Calculated properties

Q: What does PBEsol ΔSCF on HSE06 geometries give for an O atom (bonded to 1 H at 0.96 Å and 1 Si at 1.60 Å with an angle of 127°; 3.5 Å into the amorphous SiO2 from the interface) in a stack of atomistic model 2 of SiO2 on the (110) surface of silicon (remark: atoms' shifts narrowly missed their lab check; one small model of the interface)?
A: The core-level shift (CLS) of O 1s from its mean binding energy at interior sites of the amorphous SiO2 is 0.11 eV, the O 1s binding-energy shift in the initial-state approximation, referenced to the mean line inside the amorphous SiO2 layer is -0.17 eV and the final-state part of the O 1s CLS (vs. a-SiO2 interior mean) is 0.28 eV.

Task: estimate the LAK ΔSCF on r²SCAN geometries result for an O atom (neighbours Ga at 1.83 Å (which has 4 O), Ga at 1.84 Å (4 O)) in amorphous phase of In-Ga-Zn-O with 1:3:2 cation stoichiometry (defect-free quenched configuration #3) (remark: not checked against measurements; a learned potential made the glass).
Answer: O 1s core-level binding energy shift relative to the O average in the defect-free film -0.34 eV

Task: estimate the HSE06 ΔSCF on r²SCAN geometries result for hafnium-site silicon paired with the hydrogen interstitial in HfZrO4 (hafnium zirconate) (#7) (polar orthorhombic phase, Hf and Zr in alternate (001) planes, charge +1, atom: O with 1 H at 0.98 Å, 1 Si at 1.81 Å, 1 Zr at 2.58 Å and 1 Hf at 2.64 Å, 1.0 Å from the defect) (remark: such values missed their lab check).
Answer: oxygen 1s core-electron binding energy minus its value at the same site in the defect-free lattice 2.07 eV and O 1s XPS chemical shift vs. the mean of all oxygen sites in the defect-free crystal 1.83 eV

Task: estimate the r²SCAN ΔSCF result for an O atom (of a hydroxyl; neighbours Ga at 1.90 Å (which has 3 O), Zn at 1.96 Å (4 O); H at 1.008 Å; 1.01 Å from the defect) at interstitial H (charge -1; as a hydroxyl; nearest metals Ga at 2.2 Å, Ga at 2.4 Å, Zn at 2.4 Å, Zn at 2.6 Å and Zn at 2.7 Å) in amorphous Ga-Zn mixed oxide with a molar Ga-to-Zn ratio of 1:1 (remark: a learned potential made the glass; metals trap two of the electrons, and in HSE06 such forms are almost never as stable as charge +1; includes a lasting rearrangement of the glass; without the cell's charged background, about 0.2 eV higher per unit of positive charge).
Answer: O 1s core-level binding energy shift relative to the O average in the defect-free film 0.40 eV